Simulation summary

| Formula | Space group | System | Functional | Remark | net magnetization [μB/atom] | measured |
|---|---|---|---|---|---|---|
| tetragonal vanadium hafnium tantalum oxide VHfTaO$_{6}$ | P4$_{2}$nm | (100) face, film thickness 4.7 Å | PBEsol | - | 0.2 | - |
| Ti$_{3}$Ir$_{2}$Pt intermetallic | - | (101)-cut slab, t$_{film}$ ≈ 11 Å, surface ∥ parent {301}_tet, Co replacing the outermost Ir | vdW-DF2 | - | 0.0 | - |
| monoclinic zirconium vanadium sulfide ZrVS$_{4}$ | Pc | (010) face, film thickness 6.0 Å | r2SCAN | - | 0.2 | - |
| monoclinic CrCo$_{5}$ intermetallic | C2/m | (100) face, film thickness 7.3 Å | PBEsol | doubtful | 0.9 | - |
| tetragonal MnCo$_{5}$ intermetallic | P4/mmm | (110) face, film thickness 3.4 Å | HSE03 | - | 2.3 | - |
| monoclinic ordered BaVNiAs$_{1.5}$P$_{0.5}$ | C2 | - | r2SCAN | - | 0.2 | - |
| FePd2Au | P4/mmm | - | HSE12s | - | 1.0 | - |
| PrMn2Ge2 | I4/mmm | - | MS-PBEl | - | 1.3 | saturation moment per atom = 1.18 μB (single crystal, 0 K, magnetization) |
| Fe2Ni3Cu | P4/mmm | (110) surface, 5.3 Å film | PBEsol | - | 1.3 | - |
| Fe2CoNi3 | Cmmm | (010) surface, 20.9 Å film | LDA | - | 1.5 | - |
| Ni6Ag2CoCu3Sn4 | Cm | - | HSE06 | - | 0.1 | - |
| monoclinic PdNi intermetallic | C2/m | - | WC | - | 0.5 | - |